DFT results

We ran r²SCAN on Ni on Si's site at the C core of the basal 90° Shockley partial in SiC (space group P6₃mc) (4H polytype, Burgers vector 1/3⟨1-100⟩, line along ⟨11-20⟩, glide plane (0001), core structure: glide set, with the single-period reconstruction, one defect per 12.3 Å of line) and found that its distance from Ni to its nearest atom (in the bulk, charge -1) is 1.97 Å, its Löwdin charge of Ni (in the bulk, charge -1) is 1.12 e and its Hirshfeld moment of Ni (in the bulk, charge -1) is 1.58 μB.
We ran r²SCAN on an extra Ni atom in amorphous GeSe (charge -1, mean over cells' lowest sites) (remark: this method missed its lab check; a learned potential made the glass) and found that its distance from Ni to its nearest atom is 2.29 Å.
When an added Ni atom in a-InGaZnO₄ (charge +3, mean over cells' lowest sites) is calculated with r²SCAN (remark: this method missed its lab check; a learned potential made the glass), the distance from Ni to its nearest atom is 1.83 Å.
We ran r²SCAN on an extra Ni atom in amorphous phosphosilicate with eight Si per P (charge -1, mean over cells' lowest sites) (remark: this method missed its lab check; the glass is a bond-switching model) and found that its distance from Ni to its nearest atom is 1.89 Å.
When Ni on W's site at the ⟨100⟩ edge dislocation in W (space group Im-3m) (Burgers vector ⟨100⟩, line along ⟨011⟩, glide plane (011), one defect per 8.9 Å of line) is calculated with PBEsol, the distance from Ni to its nearest atom (at the core) is 2.49 Å, the Löwdin charge of Ni (at the core) is 0.46 e, the distance of its best site from the core's centre is 1.8 Å and the excess Voronoi volume of its best site in the clean core is -5.7 %.
We ran r²SCAN on an extra Ni atom in borosilicate glass with four B to 15 Si (charge +1, mean over cells' lowest sites) (remark: this method missed its lab check; the glass is a bond-switching model) and found that its distance from Ni to its nearest atom is 2.03 Å.